amorphous Al2O3 with 7.2 OH per nm², reaction MoCl5 → MoCl4* + Cl* at a full inhibitor layer of acetic acid (bound by AcOH + OH* → C2H3O2* + H2O; 5.4 per nm²), less one molecule per cell,, 1.11 nm² cell
functional: r²SCAN+rVV10
remark: not checked against measurements; a structure isn't fully relaxed; from a constrained structure, not a true saddle; one patch of a glass that a learned potential made; the reference layer relaxed to a lower form; the slab has a lower form
apparent barrier (transition state vs. separated reactants): 1.45 eV
activation barrier relative to the adsorbed state: 2.71 eV
transition-state energy difference between the inhibited and uninhibited surfaces (inhibited − uninhibited, each at its best site): 3.21 eV

Si2N2O (amorphous), reaction Si-O + NH3 → Si-NH2 + H-O of one molecule with one Si-O bond, at one 1.63 Å bond picked for a low transition state, with the attacked Si bonded to 3 O and 1 N, and the leaving O to 2 Si at an angle of 122° to the bond
functional: PBE0-D3(BJ) on r²SCAN+rVV10 geometries
remark: barely checked against measurements; a learned potential made the glass; probably about 0.2 eV too low, to judge by coupled cluster on molecules; the attacked bond doesn't fully break
energy of the transition state with respect to the separated reactants (free molecule and glass): 0.39 eV
barrier to reaction from the molecule's energetically most favourable state beside the bond: 1.43 eV

a-SiO2 (4.1 OH/nm²), reaction O-[C3H9Si]* + SiH(NMe2)3 → O-SiH(NMe2)2* + [C3H9Si]NMe2 (SiH(NMe2)3 = tris(dimethylamino)silane) at a full inhibitor layer of (dimethylamino)trimethylsilane (bound by SiMe3(NMe2) + H* → SiC3H9* + C2H7N; 2.8 per nm²), 1.45 nm² cell
functional: HSE06-D3(BJ)//r²SCAN+rVV10
remark: not checked against measurements; one patch of a glass that a learned potential made; the slab has a lower form
apparent barrier (transition state vs. separated reactants): 2.25 eV
activation barrier relative to the adsorbed state: 2.92 eV
ΔE_r for forming the adsorbed products from the non-interacting reactants: 1.62 eV
energy of the separated products relative to the separated reactants: 0.01 eV

a-HfO2 (6.7 OH/nm²), reaction O-[C4H12NSi]* + HfI4 → O-HfI3* + [C4H12NSi]I at a full inhibitor layer of bis(dimethylamino)dimethylsilane (bound by SiMe2(NMe2)2 + H* → SiC4H12N* + C2H7N; 1.7 per nm²), 1.19 nm² cell
functional: ωB97M-V//r²SCAN+rVV10
remark: not checked against measurements; an unconfirmed saddle; one patch of a glass that a learned potential made
apparent barrier (transition state vs. separated reactants): 0.97 eV
activation barrier relative to the adsorbed state: 1.71 eV

a-Si3N4 with 4.3 NH2/nm² and 4.3 NH/nm², reaction N-H* + Hf(NEtMe)4 → N-Hf(NEtMe)3* + HNEtMe (Hf(NEtMe)4 = tetrakis(ethylmethylamido)hafnium) at a full inhibitor layer of acetic acid (bound by AcOH + NH2* → C2H3O2* + NH3; 4.3 per nm²), less one molecule per cell,, 1.16 nm² cell
functional: ωB97M-V//r²SCAN+rVV10
remark: not checked against measurements; its edge-sharing tetrahedra may be unusually reactive; one patch of a glass that a learned potential made; the slab has a lower form
apparent barrier (transition state vs. separated reactants): 0.02 eV
transition-state energy difference between the inhibited and uninhibited surfaces (inhibited − uninhibited, each at its best site): 0.83 eV
ΔE_r for forming the adsorbed products from the non-interacting reactants: -0.46 eV
energy of the separated products relative to the separated reactants: -0.15 eV

a-MoO3 surface (4.1 OH nm⁻²) representing the native oxide of molybdenum, reaction [C2H3O2]* + Hf(NMe2)4 → NMe2* + [C2H3O2]Hf(NMe2)3* (Hf(NMe2)4 = tetrakis(dimethylamido)hafnium) at a full inhibitor layer of acetic acid (bound by AcOH + OH* → C2H3O2* + H2O; 4.1 per nm²), less one molecule per cell,, 1.46 nm² cell
functional: optB88-vdW//r²SCAN+rVV10
remark: not checked against measurements; a structure isn't fully relaxed; from a constrained structure, not a true saddle; one patch of a glass that a learned potential made; the reference layer relaxed to a lower form
apparent barrier (transition state vs. separated reactants): -1.50 eV

clean Mo(110), reaction MoO2Cl2 → MoO2Cl2* (between the inhibitors) at a full inhibitor layer of ethanethiol (bound by EtSH → C2H5S* + ½ H2; 5.9 per nm²), 1.54 nm² cell
functional: optB88-vdW//r²SCAN+rVV10
remark: not checked against measurements; the inhibitors move aside, over an unknown barrier; the top may be a constrained point on the way into the layer
apparent barrier (transition state vs. separated reactants): -0.24 eV

clean W(110), reaction MoCl5 → MoCl4* + Cl* at a full inhibitor layer of aniline (bound by aniline → C6H6N* + ½ H2; 2.0 per nm²), less one molecule per cell,, 1.48 nm² cell
functional: optB88-vdW//r²SCAN+rVV10
remark: not checked against measurements
apparent barrier (transition state vs. separated reactants): -6.37 eV
activation barrier relative to the adsorbed state: 0.17 eV
transition-state energy difference between the inhibited and uninhibited surfaces (inhibited − uninhibited, each at its best site): -0.38 eV
ΔE_r for forming the adsorbed products from the non-interacting reactants: -6.62 eV